According to SCAN, hexagonal GaMo4C2P (space group P-6m2, #187) has a density of states within about 0.2 eV of the Fermi level of 0.556 states/eV per atom.
At the HSE06 level, cubic AlRhIrMg (space group F-43m, #216) ((001)-plane biaxial strain: +3%, cell clamped out of plane) shows a density of states within about 0.2 eV of the Fermi level of 0.219 states/eV per atom and a mean Fermi velocity of 11.15 10⁵ m/s.
According to PBEsol, Mn5CuGe2 (space group Amm2) has a density of states within about 0.2 eV of the Fermi level of 0.814 states/eV per atom, a spin polarisation near the Fermi level of 29.66 % and a largest spin moment on one atom of 1.930 μB.
At the LDA level, cubic niobium carbide ((110)-plane biaxial strain: +1.6%, cell clamped out of plane) shows a density of states within about 0.2 eV of the Fermi level of 0.385 states/eV per atom and a mean Fermi velocity of 7.727 10⁵ m/s.
According to r²SCAN, trigonal Pb7In2 (space group P-31m, #162) (at the lattice parameters of In2Sn7) has a density of states within about 0.2 eV of the Fermi level of 0.382 states/eV per atom.
According to r²SCAN, ScZn2Ga (space group Cmcm) (on the lattice of YZn2Ga) has a density of states within about 0.2 eV of the Fermi level of 0.340 states/eV per atom.
According to v2-sregTM, rhombohedral CoGaF6 (space group R-3, #148) (uniaxial ε_[0001] = +1.5%, ε⊥ = 0) (remark: doubtful: the run may have ended in a false, metastable or unconverged electronic or spin state) has a density of states within about 0.2 eV of the Fermi level of 0.640 states/eV per atom.
At the LDA level, MnP-type zirconium monotelluride (at 2 gigapascals) shows a density of states within about 0.2 eV of the Fermi level of 0.425 states/eV per atom.
According to r²SCAN, cubic vanadium(III) fluoride (VF3) (space group Pm-3m, #221) has a density of states within about 0.2 eV of the Fermi level of 0.749 states/eV per atom, a mean Fermi velocity of 1.895 10⁵ m/s, a spin polarisation near the Fermi level of 100 % and a largest spin moment on one atom of 1.891 μB.
According to r²SCAN, cubic AlMgBr6 (space group Fm-3m, #225) has a density of states within about 0.2 eV of the Fermi level of 0.734 states/eV per atom.
At the vdW-DF2 level, MgPd6Al (space group P4/mmm) shows a density of states within about 0.2 eV of the Fermi level of 1.038 states/eV per atom.
At the HLE17 level, NiAs-type niobium monosulfide shows a density of states within about 0.2 eV of the Fermi level of 0.745 states/eV per atom and a mean Fermi velocity of 4.868 10⁵ m/s.
According to LDA, hexagonal Pd3Ti3Si2Ge (space group P-6, #174) has a density of states within about 0.2 eV of the Fermi level of 0.539 states/eV per atom.
At the HSE06 level, Mg6Pd2AlGa (space group Pmm2) (+1% uniaxial strain along [010], other dimensions held) shows a density of states within about 0.2 eV of the Fermi level of 0.303 states/eV per atom and a uniaxial stress, positive in tension of 0.990 GPa.
At the vdW-DF-C09 level, C15 Cr2Ti shows a density of states within about 0.2 eV of the Fermi level of 0.527 states/eV per atom.
According to HSE06, tetragonal ZrHfSi2As2 (space group P4mm, #99) has a density of states within about 0.2 eV of the Fermi level of 0.256 states/eV per atom.
At the PBEsol level, Pd6CoAl2 (space group Fmmm) (remark: not the ground state) shows a density of states within about 0.2 eV of the Fermi level of 0.834 states/eV per atom, a spin polarisation near the Fermi level of -58.15 %, a shear modulus (Hill average) of 53.56 GPa, a Young's modulus (Hill average) of 146.5 GPa, a largest spin moment on one atom of 1.768 μB and a Poisson's ratio (Hill average) of 0.367.
According to GAM, tetragonal AlAg6Mg (space group P4/mmm, #123) has a density of states within about 0.2 eV of the Fermi level of 0.278 states/eV per atom.
At the WC level, hexagonal GaInLa (space group P6_3/mmc, #194) shows a density of states within about 0.2 eV of the Fermi level of 0.595 states/eV per atom.
According to PBEsol, tetragonal Zn5Au2Pd (space group I4/mmm, #139) (at 8 gigapascals) has a density of states within about 0.2 eV of the Fermi level of 0.209 states/eV per atom.
At the HSE06 level, orthorhombic CuHg7 (space group Fmmm, #69) shows a density of states within about 0.2 eV of the Fermi level of 0.355 states/eV per atom.
At the LAK level, trigonal BeHg2Te3 (space group P-3m1, #164) shows a density of states within about 0.2 eV of the Fermi level of 0.599 states/eV per atom.
At the HSE06 level, monoclinic In4Y (space group P2_1/m, #11) shows a density of states within about 0.2 eV of the Fermi level of 0.360 states/eV per atom.
According to r²SCAN, hexagonal CuNiPdY3Si3 (space group P-6, #174) (+1.2% equibiaxial strain in (0001)) has a density of states within about 0.2 eV of the Fermi level of 0.288 states/eV per atom, an energy relative to the unstrained cell of 2.331 meV/atom and a mean in-plane stress, positive in tension of 1.804 GPa.